With r²SCAN, we obtain for Hf2NbMoN4 (P3m1) (+0.8% biaxial strain in the (0001) plane) a theoretical electronic band gap of 0.00 eV. With GGA-PBE, we obtain for RhCuCd₄ (I422, No. 97) a theoretical electronic band gap of 0.00 eV. Calculations on a nanosheet of InGaSSe with HSE yield a theoretical electronic band gap of 2.46 eV. Measurements on ZrO2 (Fm-3m) find a band gap of 5.8 eV (cubic fluorite, indirect). With HSE06@PBE, we obtain for cubic ZrO2 (Fm-3m) a theoretical electronic band gap of 5.33 eV.